According to hybrid DFT (HSE06), the Σ9 (771)/(-5-57)[1-10] asymmetric tilt grain boundary in rock-salt MgO (remark: not checked against measurements) has a GBE (grain boundary energy) of 2.600 J m-2. At the RPBE level, symmetric [1-210] tilt GB on the (30-31) plane in hcp Hf (remark: the same calculation in r2SCAN missed its lab check) shows a GBE (grain boundary energy) of 0.713 J m-2.